## Li2HgSiS3Se (Cm), Cm site ordering, fraction of unlike pairs = 67%
DFT-HSE06 results
calculated band gap E_g: 2.63 eV

## Ti4MoCu3 (P4/mmm), under uniaxial strain of -1.6% in the [100] direction
DFT-r2SCAN results
average volume per atom: 14.8 Å³/atom

## CsCl-type IrAl, +1.5% (111) biaxial strain
DFT-HSE06 results
strain energy per atom: 9.053 meV per atom
half-trace of the in-plane stress tensor (compression negative): 7.056 GPa

## MgAl2Nb6C3 (Cm), Cm order with 33% unlike pairs
PET-MAD-S 1.6 (machine-learned potential) results
relative energy taking the Cm atomic ordering with 67% unlike-species pairs as zero: -3.145 meV per atom

## Sn5Ge3O8 (P4mm), P4mm order with 50% unlike pairs
HSE06@PBE results
calculated band gap E_g: 0.75 eV

## In5Sn2 (C2/m)
DFT-r2SCAN results
cell length a: 10.93 Å
lattice parameter b: 4.792 Å
unit-cell edge length c: 7.181 Å
mass density: 7.210 g/cc
average nearest-neighbor distance: 3.271 Å
cell angle beta (conventional cell): 96.30 °

## Bi2InO4F (C2/m)
r2SCAN-L results
calculated smallest direct gap: 2.532 eV

## Rh4AgCu (Amm2)
DFT-r2SCAN results
elastic-constant Debye temperature T_D: 330.0 K

## gamma-MnS (P63mc), at a pressure of 1.5 GPa
BLYP results
remark: not the ground state
magnetic moment: 2.48 μ_B/atom

## KLaTi2O6 (Amm2), in the KLaHf2O6 lattice
DFT-PBEsol results
average nearest-neighbor distance: 2.042 Å
⟨d⟩ from the Ti site to its 6 NNs: 2.064 Å

## Na2ZrSeO6 (R-3), +2% equibiaxial strain in (0001), other strain components zero
PET-OMat-S (machine-learned potential) results
strain energy per atom: 9.222 meV per atom
half-trace of the in-plane stress tensor (compression negative): 6.163 GPa

## AgZnInTe3 (Cm)
PBE0-1/3 results
calculated smallest direct gap: 2.049 eV

## Ni3AuSn2 (P6/mmm), P6/mmm site ordering, fraction of unlike pairs = 33%
DFT-HSE06 results
remark: doubtful
electronic DOS in a window of about ±0.4 eV centered on the Fermi energy: 0.345 states/eV per atom

## TiZnCd2 (P4/mmm)
optB86b-vdW results
average volume per atom: 18.0 Å³/atom

## chalcopyrite AgGaS2 (I-42d), +3.6% biaxial strain in the (100) plane, other dimensions held
DFT-PBEsol results
strong optical absorption onset E_onset at 10 μm⁻¹: 2.209 eV
R(589 nm): 27.36 %
n(589 nm): 3.137
589 nm extinction coefficient: 0.400
n(193 nm): 2.261
193 nm extinction coefficient: 1.954
expt.: unstrained AgGaS2 (chalcopyrite, I-42d): refractive index = 2.4

## C4H4Cl2HgN2O (P21/c), at a pressure of 6 GPa
r2SCAN+rVV10 results
calculated band gap E_g: 2.78 eV

## SnZn4Se2Te3 (R3m)
DFT-PBEsol results
mass density: 6.087 g/cc
average nearest-neighbor distance: 2.616 Å
cell length a: 4.119 Å
unit-cell edge length c: 51.31 Å
⟨d⟩ from the Zn site to its 6 NNs: 2.859 Å

## KNbS3 (Amm2)
PET-OMAD-S (machine-learned potential) results
formation energy from the elements: -1.02 eV per atom

## BaCu2AlS4 (I-42m)
SevenNet-0 (machine-learned potential) results
Voigt–Reuss–Hill shear modulus: 17.24 GPa
VRH Young's modulus: 46.61 GPa
stiffness matrix element C11: 83.99 GPa
stiffness matrix element C12: 59.78 GPa
stiffness matrix element C13: 39.04 GPa
stiffness matrix element C33: 54.37 GPa

## BeZn3Se4 (P-43m), -3% uniaxial strain along [001]
DFT-HSE06 results
calculated smallest direct gap: 2.866 eV
harmonic average of the effective mass of holes over crystal directions: 0.375 m0
strain energy per atom: 3.582 meV per atom
σ (uniaxial, tension positive): -1.716 GPa

## Hf4Ir3Au (Pm)
BEEF-vdW results
average volume per atom: 18.7 Å³/atom

## Gd2Ag2In (P4/mbm)
DFT-PBEsol results
calculated band gap E_g: 0.00 eV

## stannite Cu2HgGeS4, -1% (100) biaxial strain
DFT-r2SCAN results
calculated smallest direct gap: 0.296 eV
expt.: unstrained Cu2HgGeS4 (high-temperature orthorhombic, Pmn21): band gap = 1.6 eV

## YbGa2P2 (P-3m1)
DFT-r2SCAN results
electronic DOS in a window of about ±0.2 eV centered on the Fermi energy: 0.329 states/eV per atom